Be3InPSb2 (space group P-6m2) | rSCAN | density of states N(E) averaged over approximately E$_F$ ± 0.2 eV: 0.230 states/eV per atom
Zr4CN2 (space group I4/mmm), +2% uniaxial strain along [110] | DFT-PBEsol | density of states N(E) averaged over approximately E$_F$ ± 0.2 eV: 0.522 states/eV per atom | strain energy per atom: 4.118 meV/atom | uniaxial stress σ (positive in tension): 4.833 GPa